## diffusion of the interstitial N along the (112)[1-10] symmetric tilt grain boundary in C11b MoSi2
RPBE results
remark: not checked against measurements
point-defect segregation energy from bulk MoSi2 (negative if exothermic): -1.20 eV